Computed values

formula & case & theory & remark & solute binding energy at the most stable site relative to a substitutional site in bulk NiSi, negative if bound [eV] \\
\hline
Si-site Sb at the (011) twin boundary in NiSi (MnP structure type) & 0.66 nm² per solute atom & r²SCAN & not checked against measurements & -0.24 \\